Computed values

Q: What does r2SCAN+rVV10 give for HfCl4 adsorbed on amorphous SiO2 (OSiMe3: 2.1 nm⁻², OH: 2.1 nm⁻²) (molecular adsorbate, areal density 0.69 nm⁻²) (remark: distant slab atoms move, so it may depend on the cell's size; one small patch, and a learned potential made the glass; the surface is metastable, as it has a lower form)?
A: The deformation energy of the surface is 0.67 eV, the deformation energy of the adsorbate is 1.10 eV, the interaction energy of the deformed adsorbate and surface is -3.19 eV, the nonlocal dispersion term of the adsorption energy is -0.57 eV, the zero-point energy change on adsorption is 0.02 eV and the highest harmonic wavenumber of the adsorbate is 361 cm-1.

Q: What does r2SCAN+rVV10 give for WOCl4 adsorbed on bare α-Al2O3(0001) (coverage 0.73 per nm², intact) (remark: partly dissociated, with a bond stretched by over 18%; at best metastable, as a reacted form is lower in r2SCAN+rVV10; a bond of the surface opens)?
A: The deformation energy of the surface is 4.64 eV, the deformation energy of the adsorbate is 3.16 eV, the interaction energy of the deformed adsorbate and surface is -10.78 eV, the nonlocal dispersion term of the adsorption energy is -0.48 eV, the zero-point energy change on adsorption is 0.03 eV and the highest harmonic wavenumber of the adsorbate is 917 cm-1.

Task: estimate the r2SCAN+rVV10 result for aniline adsorbed on Ir(111), with a quarter layer of O in fcc hollows (2×2) (molecular adsorbate, areal density 0.98 nm⁻²) (remark: a bond of the surface opens).
Answer: deformation energy of the surface 2.69 eV, deformation energy of the adsorbate 3.31 eV, interaction energy of the deformed adsorbate and surface -8.13 eV and nonlocal dispersion term of the adsorption energy -0.91 eV

Task: estimate the r2SCAN+rVV10 result for Sn(NMe2)4 adsorbed on bare CoSi2(111), ending in a Si-Co-Si trilayer (coverage 0.91 per nm², intact) (remark: partly dissociated, with a bond stretched by over 18%; at best metastable, as a reacted form is lower in r2SCAN+rVV10).
Answer: deformation energy of the surface 0.80 eV, deformation energy of the adsorbate 3.91 eV, interaction energy of the deformed adsorbate and surface -8.89 eV and nonlocal dispersion term of the adsorption energy -1.20 eV

Q: What does r2SCAN+rVV10 give for thiophene adsorbed on bare Si(100), with buckled dimers (p(2×2)) (molecular adsorbate, areal density 0.85 nm⁻²)?
A: The deformation energy of the surface is 1.60 eV, the deformation energy of the adsorbate is 6.75 eV, the interaction energy of the deformed adsorbate and surface is -10.78 eV and the nonlocal dispersion term of the adsorption energy is -0.35 eV.

Q: What does r2SCAN+rVV10 give for adsorbed H2O2 on the hydroxylated (-111) surface of monoclinic HfO2, with 2.3 terminal and 2.3 bridging OH groups per nm² (molecular adsorbate, areal density 0.76 nm⁻²)?
A: The deformation energy of the surface is 0.25 eV, the deformation energy of the adsorbate is 0.10 eV, the interaction energy of the deformed adsorbate and surface is -1.94 eV, the nonlocal dispersion term of the adsorption energy is -0.21 eV, the zero-point energy change on adsorption is 0.07 eV and the highest harmonic wavenumber of the adsorbate is 3512 cm-1.

Q: What does r2SCAN+rVV10 give for Co(acac)2 on the bare copper (111) surface (molecular adsorbate, areal density 0.67 nm⁻²)?
A: The deformation energy of the surface is 0.11 eV, the deformation energy of the adsorbate is 0.58 eV, the interaction energy of the deformed adsorbate and surface is -2.67 eV and the nonlocal dispersion term of the adsorption energy is -1.23 eV.

Task: estimate the r2SCAN+rVV10 result for Zr(NEtMe)4 adsorbed on hydroxylated anatase TiO2(001), with 4.7 terminal OH per nm² (coverage 0.39 per nm², intact) (remark: the gap nearly closes, so it's sensitive to the cell and method; the real surface's reconstruction is left out; at best metastable, as a reacted form is lower in r2SCAN+rVV10).
Answer: deformation energy of the surface 1.47 eV, deformation energy of the adsorbate 1.35 eV, interaction energy of the deformed adsorbate and surface -4.04 eV and nonlocal dispersion term of the adsorption energy -1.05 eV

Q: What does r2SCAN+rVV10 give for HNEt2 adsorbed on Ru(0001), with a quarter layer of O in hcp hollows (2×2) (molecular adsorbate, areal density 0.99 nm⁻²)?
A: The deformation energy of the surface is 0.12 eV, the deformation energy of the adsorbate is 0.17 eV, the interaction energy of the deformed adsorbate and surface is -1.94 eV and the nonlocal dispersion term of the adsorption energy is -0.56 eV.

Task: estimate the r2SCAN+rVV10 result for adsorbed AsH3 on the O-terminated TiN(111) surface, where O fully occupies the next N layer and every third O carries one H (molecular adsorbate, areal density 1.08 nm⁻²) (remark: an idealized termination).
Answer: deformation energy of the surface 0.01 eV, deformation energy of the adsorbate 0.01 eV, interaction energy of the deformed adsorbate and surface -0.36 eV, nonlocal dispersion term of the adsorption energy -0.17 eV, zero-point energy change on adsorption 0.04 eV and highest harmonic wavenumber of the adsorbate 2230 cm-1

Task: estimate the r2SCAN+rVV10 result for CH3 adsorbed on bare Mo(110) (coverage 0.89 per nm², intact).
Answer: deformation energy of the surface 0.07 eV, deformation energy of the adsorbate 0.60 eV, interaction energy of the deformed adsorbate and surface -3.32 eV, nonlocal dispersion term of the adsorption energy -0.20 eV, zero-point energy change on adsorption 0.10 eV and highest harmonic wavenumber of the adsorbate 2892 cm-1

Q: What does r2SCAN+rVV10 give for Si(nPr)(OMe)3 adsorbed on amorphous Si3N4 with 4.3 NH2 and 4.3 NH per nm² (molecular adsorbate, areal density 0.43 nm⁻²) (remark: one small patch, and a learned potential made the glass; the surface is metastable, as it has a lower form)?
A: The deformation energy of the surface is 0.12 eV, the deformation energy of the adsorbate is 0.04 eV, the interaction energy of the deformed adsorbate and surface is -1.04 eV and the nonlocal dispersion term of the adsorption energy is -0.53 eV.

Q: What does r2SCAN+rVV10 give for AlMe3 adsorbed on 4H-SiC(0001), with one H on each top Si atom (molecular adsorbate, areal density 1.02 nm⁻²)?
A: The deformation energy of the surface is 0.01 eV, the deformation energy of the adsorbate is 0.03 eV, the interaction energy of the deformed adsorbate and surface is -0.41 eV and the nonlocal dispersion term of the adsorption energy is -0.27 eV.